DFT results

Within SevenNet-0 (machine-learned potential), the lanthanum aluminum oxide La4Al2O (I4/mmm, tetragonal) is found to have an E_form of -1.0 eV/atom. the cesium mercury thallium telluride CsHg2TlTe4 (I222, orthorhombic) was studied in PBEsol, where its E_form equals -0.3 eV/atom. Ru3CoNiAl5 (P4mm) was studied in MACE-MPA-0 (machine-learned potential), where its E_form equals -0.7 eV/atom. Within vdW-DF2, As5 Cu3 La3 Mg3 P1 (P31m, trigonal) (remark: doubtful: it includes the strain energy of another functional's geometry) is found to have an E_form of -0.9 eV/atom. Al2 As1 In4 N3 P2 (R3, rhombohedral) was studied in PBEsol, where its E_form equals -0.1 eV/atom. Within rMS-RPBEl, the Cu-Rh-Ti-Al compound Cu2RhTi2Al (I4/mmm, tetragonal) (remark: doubtful: it includes the strain energy of another functional's geometry) is found to have an E_form of -0.5 eV/atom. Bi1 S1 Sb1 Se4 Sn2 (Cm, monoclinic) was studied in r2SCAN, where its E_form equals -0.3 eV/atom. Within HSE06, SrCu2As2 (P4/nmm) (remark: doubtful: it includes the strain energy of another functional's geometry) is found to have an E_form of -0.6 eV/atom. Within r2SCAN, Cu2Ag4Au2Al (Cm) is found to have an E_form of 0.0 eV/atom. the Y-Rh-Zn compound YRh2Zn4 (P4_2/mnm, tetragonal) was studied in HSE06 (remark: doubtful: it includes the strain energy of another functional's geometry), where its E_form equals -0.6 eV/atom. Within r²SCAN+SOC, BaMgBiH (P4/nmm) (remark: doubtful: it includes the strain energy of another functional's geometry) is found to have an E_form of -0.8 eV/atom. the Ta-Nb compound TaNb5 (F-43m, cubic) was studied in MACE-MPA-0 (machine-learned potential), where its E_form equals 0.2 eV/atom. Within optPBE-vdW, a 2D form of S3 Se5 Sn3 V1 (Pm, monoclinic) (1 layer) (remark: doubtful: it includes the strain energy of another functional's geometry) is found to have an E_form of -0.4 eV/atom. the cadmium zinc lead arsenide CdZnPb2As4 (I-4, tetragonal) was studied in PBEsol+D3(BJ) (remark: doubtful: it includes the strain energy of another functional's geometry), where its E_form equals 0.1 eV/atom. Nb3Au2 (I4/mmm) was studied in PET-OMAD-S (machine-learned potential), where its E_form equals -0.2 eV/atom. Within AM05, Sc2AlInN4 (Pm) (remark: doubtful: it includes the strain energy of another functional's geometry) is found to have an E_form of -1.1 eV/atom. Within PBEsol, CaMg5Cu2 (Immm) is found to have an E_form of 0.0 eV/atom. the calcium magnesium germanide CaMgGe (Pnma, orthorhombic) was studied in LDA (remark: doubtful: it includes the strain energy of another functional's geometry), where its E_form equals -0.7 eV/atom. Within HSE06, the Zr-Ag-In-Sn compound Zr2Ag2InSn3 (Fmmm, orthorhombic) is found to have an E_form of -0.3 eV/atom. the osmium ruthenium arsenide Os5Ru4As6 (R3, rhombohedral) was studied in N12 (remark: doubtful: it includes the strain energy of another functional's geometry), where its E_form equals 0.1 eV/atom. Within r²SCAN+rVV10, the platinum nickel boride PtNi2B (Cmcm, orthorhombic) is found to have an E_form of -0.2 eV/atom. Within SCAN+rVV10, the Mn-Ru-Al compound MnRu2Al5 (I4/mmm, tetragonal) (remark: doubtful: it includes the strain energy of another functional's geometry) is found to have an E_form of -0.7 eV/atom. Ba4NiPt7P12 (P-1) was studied in r2SCAN (remark: doubtful: it includes the strain energy of another functional's geometry), where its E_form equals -1.0 eV/atom. Within WC, the Ca-Mg-Zn compound Ca4MgZn3 (I4/mmm, tetragonal) (remark: doubtful: it includes the strain energy of another functional's geometry) is found to have an E_form of -0.1 eV/atom.